Formula & Space group & Method & Remark & Result \\
\hline
orthorhombic AlGa$_2$Sr & Pnma & PET-MAD-S 1.6 (machine-learned potential) & - & G$_H$ 38.95 GPa; Hill Young's modulus E$_H$ 93.15 GPa; isotropic Poisson ratio (VRH) 0.196; polycrystalline longitudinal elastic wave velocity v$_l$ 4.714 km/s; S-wave velocity of the polycrystalline material 2.899 km/s; Debye temperature Θ$_D$ from the average sound velocity 336.1 K \\
monoclinic Bi$_4$HgZnSr$_2$Ba$_2$ & Cm & PET-OMat-S+D3(BJ) (machine-learned potential) & - & G$_H$ 15.36 GPa; Hill Young's modulus E$_H$ 39.25 GPa; highest zone-center phonon frequency of the computed cell 146.4 1/cm; mixing enthalpy with respect to Cmc21 BaSrZnBi$_2$ and Cmc21 BaSrHgBi$_2$ 2.383 meV/atom; isotropic Poisson ratio (VRH) 0.277; polycrystalline longitudinal elastic wave velocity v$_l$ 2.614 km/s \\
TiRu3Al2 & P4/mmm & SevenNet-l3i5 (machine-learned potential) & - & G$_H$ 76.84 GPa; Hill Young's modulus E$_H$ 207.8 GPa; C11 336.8 GPa; C12 174.4 GPa; C13 174.7 GPa; C33 392.8 GPa \\
monoclinic V$_3$TaB$_4$ & Cm & PET-MAD-S 1.6 (machine-learned potential) & - & G$_H$ 215.4 GPa; Hill Young's modulus E$_H$ 501.3 GPa; highest zone-center phonon frequency of the computed cell 757.5 1/cm; mixing enthalpy with respect to Cmcm TaB and Cmcm VB 34.99 meV/atom; isotropic Poisson ratio (VRH) 0.164; polycrystalline longitudinal elastic wave velocity v$_l$ 8.119 km/s \\
CoRhAs2S2 & P21 & MACE-MPA-0 (machine-learned potential) & - & G$_H$ 92.92 GPa; Hill Young's modulus E$_H$ 231.4 GPa; highest zone-center phonon frequency of the computed cell 339.8 1/cm; mixing enthalpy with respect to P213 RhAsS and P213 CoAsS 14.50 meV/atom; isotropic Poisson ratio (VRH) 0.245; polycrystalline longitudinal elastic wave velocity v$_l$ 6.461 km/s \\
orthorhombic Nb$_2$BaO$_6$ & Pbam & DFT-PBEsol & - & G$_H$ 59.99 GPa; Hill Young's modulus E$_H$ 155.4 GPa; isotropic Poisson ratio (VRH) 0.295 \\
orthorhombic Ga$_2$AgAsS$_2$ & F222 & DFT-PBEsol & - & G$_H$ 27.04 GPa; Hill Young's modulus E$_H$ 71.88 GPa; isotropic Poisson ratio (VRH) 0.329; polycrystalline longitudinal elastic wave velocity v$_l$ 4.633 km/s; S-wave velocity of the polycrystalline material 2.338 km/s; Debye temperature Θ$_D$ from the average sound velocity 280.2 K \\
cubic HfPb$_6$O$_8$ & Fm$\bar{3}$m & SevenNet-0 (machine-learned potential) & - & G$_H$ 32.10 GPa; Hill Young's modulus E$_H$ 84.93 GPa; C11 131.9 GPa; C12 54.06 GPa; C44 28.20 GPa; highest zone-center phonon frequency of the computed cell 532.6 1/cm \\
monoclinic Sr$_2$AlGeBi & P2$_1$/m & PET-OMAD-S (machine-learned potential) & - & G$_H$ 16.60 GPa; Hill Young's modulus E$_H$ 42.07 GPa; highest zone-center phonon frequency of the computed cell 321.1 1/cm; isotropic Poisson ratio (VRH) 0.267; polycrystalline longitudinal elastic wave velocity v$_l$ 3.216 km/s; S-wave velocity of the polycrystalline material 1.813 km/s \\
monoclinic Zn$_2$Ge$_2$P$_3$Sb & C2 & hybrid DFT (HSE06) & - & G$_H$ 46.42 GPa; Hill Young's modulus E$_H$ 114.8 GPa; isotropic Poisson ratio (VRH) 0.237; polycrystalline longitudinal elastic wave velocity v$_l$ 5.394 km/s; S-wave velocity of the polycrystalline material 3.167 km/s; Debye temperature Θ$_D$ from the average sound velocity 373.0 K \\
monoclinic AlHgAuAgSc$_4$ & C2/m & PET-MAD-S 1.6 (machine-learned potential) & - & G$_H$ 35.38 GPa; Hill Young's modulus E$_H$ 92.91 GPa; highest zone-center phonon frequency of the computed cell 285.1 1/cm; mixing enthalpy with respect to R$\bar{3}$m Sc$_4$Ag$_2$HgAl and R$\bar{3}$m Sc$_4$Au$_2$HgAl -2.060 meV/atom; isotropic Poisson ratio (VRH) 0.313; polycrystalline longitudinal elastic wave velocity v$_l$ 4.213 km/s \\
Ba3CaMg4Bi8 & I4mm & SevenNet-0 (machine-learned potential) & - & G$_H$ 9.42 GPa; Hill Young's modulus E$_H$ 24.88 GPa; highest zone-center phonon frequency of the computed cell 196.5 1/cm; mixing enthalpy with respect to P4/nmm BaMgBi$_2$ and P4/nmm CaMgBi$_2$ 1.652 meV/atom; isotropic Poisson ratio (VRH) 0.320; polycrystalline longitudinal elastic wave velocity v$_l$ 2.308 km/s \\
tetragonal CuPd$_8$ & I4/mmm & PET-OMat-S (machine-learned potential) & - & G$_H$ 40.62 GPa; Hill Young's modulus E$_H$ 112.2 GPa; C11 229.7 GPa; C12 97.39 GPa; C13 145.5 GPa; C33 182.7 GPa \\
orthorhombic InAlBaPo$_4$ & I222 & PET-MAD-S 1.6 (machine-learned potential) & - & G$_H$ 11.49 GPa; Hill Young's modulus E$_H$ 29.12 GPa; highest zone-center phonon frequency of the computed cell 288.8 1/cm; mixing enthalpy with respect to I422 BaAl$_2$Po$_4$ and I422 BaIn$_2$Po$_4$ 0.925 meV/atom; isotropic Poisson ratio (VRH) 0.267; polycrystalline longitudinal elastic wave velocity v$_l$ 2.326 km/s \\
orthorhombic Ag$_2$GeO$_3$ & Cmc2$_1$ & MACE-MPA-0 (machine-learned potential) & - & G$_H$ 19.81 GPa; Hill Young's modulus E$_H$ 53.53 GPa; isotropic Poisson ratio (VRH) 0.351; polycrystalline longitudinal elastic wave velocity v$_l$ 3.734 km/s; S-wave velocity of the polycrystalline material 1.789 km/s; Debye temperature Θ$_D$ from the average sound velocity 242.6 K \\
orthorhombic Zn$_4$HgS$_3$Se$_2$ & Imm2 & PET-MAD-S 1.6+D3(BJ) (machine-learned potential) & - & G$_H$ 25.86 GPa; Hill Young's modulus E$_H$ 68.80 GPa; isotropic Poisson ratio (VRH) 0.330; polycrystalline longitudinal elastic wave velocity v$_l$ 4.312 km/s; S-wave velocity of the polycrystalline material 2.171 km/s; Debye temperature Θ$_D$ from the average sound velocity 259.9 K \\
tetragonal Mo$_4$Ta$_5$Hf & P4/mmm & SevenNet-l3i5 (machine-learned potential) & - & G$_H$ 38.65 GPa; Hill Young's modulus E$_H$ 108.6 GPa; C11 261.2 GPa; C12 181.6 GPa; C13 164.9 GPa; C33 204.9 GPa \\
trigonal Bi$_2$AgNi & P$\bar{3}$m1 & PET-OMat-S (machine-learned potential) & - & G$_H$ 23.96 GPa; Hill Young's modulus E$_H$ 63.91 GPa; C11 96.48 GPa; C12 51.98 GPa; C13 46.54 GPa; C33 94.38 GPa \\
hexagonal Al$_3$AsSb$_2$ & P6$_3$mc & DFT-PBEsol & - & G$_H$ 30.44 GPa; Hill Young's modulus E$_H$ 77.74 GPa; C11 102.1 GPa; C12 39.28 GPa; C13 29.67 GPa \\
orthorhombic IrV$_2$WO$_8$ & Imm2 & MACE-MPA-0 (machine-learned potential) & doubtful: it relaxed to a cell whose proportions differ from the given one's by over 8% & G$_H$ 71.70 GPa; Hill Young's modulus E$_H$ 190.0 GPa; isotropic Poisson ratio (VRH) 0.325; polycrystalline longitudinal elastic wave velocity v$_l$ 6.063 km/s; S-wave velocity of the polycrystalline material 3.088 km/s; Debye temperature Θ$_D$ from the average sound velocity 461.1 K \\
tetragonal AlCu$_2$Pt & I$\bar{4}$m2 & EAM (force field) & - & G$_H$ 36.34 GPa; Hill Young's modulus E$_H$ 99.60 GPa; C11 161.2 GPa; C12 111.1 GPa; C13 117.5 GPa; C33 139.0 GPa \\
monoclinic In$_2$Ni$_4$TiZr$_3$Sb$_2$ & C2 & PET-OMat-S (machine-learned potential) & - & G$_H$ 67.02 GPa; Hill Young's modulus E$_H$ 168.8 GPa; highest zone-center phonon frequency of the computed cell 234.5 1/cm; mixing enthalpy with respect to I$\bar{4}$2d Ti$_2$Ni$_2$InSb and I$\bar{4}$2d Zr$_2$Ni$_2$InSb 11.17 meV/atom; isotropic Poisson ratio (VRH) 0.260; polycrystalline longitudinal elastic wave velocity v$_l$ 5.227 km/s \\
orthorhombic Au$_5$Pd$_3$ & Cmmm & PET-OMAD-S (machine-learned potential) & - & G$_H$ 37.73 GPa; Hill Young's modulus E$_H$ 105.6 GPa; highest zone-center phonon frequency of the computed cell 185.5 1/cm; isotropic Poisson ratio (VRH) 0.399; polycrystalline longitudinal elastic wave velocity v$_l$ 3.644 km/s; S-wave velocity of the polycrystalline material 1.492 km/s \\
orthorhombic InNi$_2$Zr$_2$ & Cmmm & SevenNet-l3i5 (machine-learned potential) & - & G$_H$ 30.59 GPa; Hill Young's modulus E$_H$ 83.54 GPa; isotropic Poisson ratio (VRH) 0.366; polycrystalline longitudinal elastic wave velocity v$_l$ 4.332 km/s; S-wave velocity of the polycrystalline material 1.993 km/s; Debye temperature Θ$_D$ from the average sound velocity 255.6 K \\